Computed values

| crystal | symmetry | system | method | remark | resistivity at 300 K [μΩ cm] |
|---|---|---|---|---|---|
| tetragonal ordered Hf0.5Ti0.5Ru | P4/mmm | keeping the HfRu2In lattice | PBEsol | - | 7.7 |
| tetragonal Pt2BaB2C | I4/mmm | - | r²SCAN | - | 19.0 |
| LaIr2Zn2B | P4/mmm | - | r²SCAN | - | 24.0 |
| trigonal Cu2ScBaGe2 | P-3m1 | keeping the BaYCu2Ge2 lattice | r²SCAN | - | 42.3 |
| trigonal Hf6N2O | P-31m | - | r²SCAN | - | 44.4 |
| TiTa2Al4 | I4/mmm | - | PBEsol | doubtful | 50.9 |
| tetragonal AlCu2Nb3 | P4/mmm | - | PBEsol | - | 18.1 |
| tetragonal Cu5Ag | P4/mmm | - | r²SCAN | - | 2.2 |